Calculated properties

[revTPSS] rock-salt strontium polonide, (110) facet, slab thickness = 11.9 Å: electron affinity = 2.71 eV
[PBEsol] Zr8Ga4CN3 (space group P-3m1, #164), neutral N vacancy (V_N) (site 2 of 2), 48-atom supercell: density of states within about 0.4 eV of the Fermi level = 0.430 states/eV per atom
[r²SCAN] HfTi5C2N4 (space group Pmm2, #25), Zr atom occupying a Ti lattice site (Zr_Ti) (site 5 of 5), site fraction 1/20: lattice constant a = 3.074 Å, lattice constant b = 4.332 Å, lattice constant c = 9.221 Å, mean distance from the doped site to its 6 nearest neighbours = 2.214 Å, change in volume per atom = 1.153 %
[MACE-MPA-0 (machine-learned potential)] CaZn2Sn2 (space group Fmmm, #69): volume = 24.0 Å³/atom